[r2SCAN+rVV10 on rescaled rev-vdW-DF2 geometries] outward H diffusion at the (111) facet of ferromagnetic Ni, the most weakly bound atom of an adsorbed layer of 14.7 H atoms/nm² (7 per cell), with the others left on the surface, from its most stable site 2.15 to 4.3 Å deep to that up to 2.15 Å deep (remark: not checked against measurements): overall energy barrier without zero-point correction = 0.46 eV
[HSE06-D3(BJ)//r2SCAN+rVV10] hydroxylated monoclinic HfO₂(1̄11) with 2.3 terminal and 2.3 bridging OH/nm², reaction O-H* + (O)2Hf(NEtMe)2* → (O)3Hf(NEtMe)* + HNEtMe (later ligand exchange; following O-H* + Hf(NEtMe)4 → O-Hf(NEtMe)3* + HNEtMe and then O-H* + O-Hf(NEtMe)3* → (O)2Hf(NEtMe)2* + HNEtMe; the grafted Hf is bonded to three O of the surface), 1.31 nm² cell (remark: r2SCAN+rVV10 missed its lab check on barriers; a lower path may exist; the path ends above the lowest product, and the step's own rise may be far lower): energetic span of the reaction path, desorption included (largest rise from any state to a later one) = 2.59 eV